At the HISS + one-dimensional multiphonon theory with HSE06 coupling level, V_O–Hᵢ in monoclinic Ga₂O₃ (on the O site with 4 Ga neighbours at a mean 2.01 Å, net spin 0 μB at charge +3 and 1 μB at charge +2, in a metastable form at charge +2) (remark: one charge is never the lowest (negative U); the pair isn't bound at some charges; from an extrapolated curve; near or past the s-wave limit, so it only shows fast capture; such values missed their lab check badly, and real capture can be far faster) shows a direct NMP electron capture cross section, 300 K, charge state +3 of 2.8e-11 cm².
At the HSE06 + one-dimensional multiphonon theory level, Si on N's site in wurtzite AlN (P63mc) (net spin 2 μB at charge +3 and 3 μB at charge +2) (remark: one charge is never the lowest (negative U); the spin is unsure; a lower electronic state was found; one vibration describes it poorly; other routes probably dominate; depends on where the coupling is taken; such values missed their lab check badly, and real capture can be far faster) shows a direct NMP electron capture cross section, 300 K, charge state +3 of 2.4e-23 cm², a direct NMP electron capture cross section, 150 K, charge state +3 of 2.8e-23 cm², a direct NMP electron capture cross section, 450 K, charge state +3 of 4.2e-23 cm², an electron capture coefficient Cn at 300 K by direct multiphonon capture, initial charge state +3 of 5e-16 cm³/s and a thermal activation energy of σn near 300 K, electron capture at q = +3 of 0.02 eV.